{"compound": "Ge2ZrHfO6", "space_group": "Amm2", "method": "r²SCAN", "formation energy [eV per atom]": -2.57}
{"compound": "Sn2Ge3SSe4", "space_group": "Cm", "method": "r²SCAN", "formation energy [eV per atom]": -0.24}